crystal, symmetry, theory, result
rhombohedral Ni3Ga2Al2, "R-3m, rhombohedral", r2SCAN, average Bader volume per Ni atom 16.3 Å3; average Bader volume per Ga atom 14.7 Å3; average Bader volume per Al atom 6.2 Å3
hexagonal Cr2IrC, "P63/mmc, hexagonal", r2SCAN, average Bader volume per Cr atom 8.6 Å3; average Bader volume per Ir atom 17.9 Å3; average Bader volume per C atom 9.2 Å3